Calculations on substitutional Ca in c-Si with HSE06 yield a minimum Ca–Si interatomic distance in charge state +1 of 2.73 angstrom, an off-center displacement of Ca (charge state +1) of 1.12 angstrom, a minimum Ca–Si interatomic distance in charge state 0 of 2.73 angstrom, an off-center displacement of Ca (charge state 0) of 1.16 angstrom, a minimum Ca–Si interatomic distance in charge state -1 of 2.74 angstrom and an off-center displacement of Ca (charge state -1) of 1.09 angstrom.